First-principles data

a shorted capacitor of wurtzite Al0.67Sc0.33N (0001) between Al(111) electrodes, 8 cation planes thick, ordered alloy with zigzag chains of the rarer cation, fcc Al strained to fit the film, abrupt single-domain model, with 1/3 N removed and 1/3 O added for each outermost cation at its top interface, polarized toward the top interface, at the interface that the polarization points toward / r2SCAN+rVV10 (remark: not checked against measurements; an electrode reconstructed) / Δz_max of the film's O beyond its outermost cations -0.67 Å
a shorted capacitor of polar (Pca21) Hf0.5Zr0.5O2 (001) between W(110) electrodes, 8 cation planes thick, ordered alloy, bcc W strained to fit the film, abrupt single-domain model, polarization counted from cubic fluorite, with 1/2 O added and 1/2 H added for each outermost cation at its top interface, polarized away from the top interface, at the interface that the polarization points away from / r2SCAN+rVV10 (remark: not checked against measurements) / Δz_max of the film's O beyond its outermost cations 1.83 Å